{"compound": "clean amorphous Al2O3 surface", "system": "surface Al atom (bonded to 3 O, and to C of the adsorbate; 0.3 Å below the adsorbate-free surface's top heavy atom) beside intact adsorbed CO, adsorbed at an areal density of 0.90/nm²", "method": "r²SCAN ΔSCF on r²SCAN+rVV10 geometries", "remark": "one small patch, and a learned potential made the glass", "XPS chemical shift of Al 2p3/2 from the substrate component [eV]": -0.24, "initial-state Al 2p3/2 chemical shift referenced to the substrate signal [eV]": -0.63, "final-state relaxation term in BE(Al 2p3/2) − BE(substrate Al 2p3/2) [eV]": 0.39}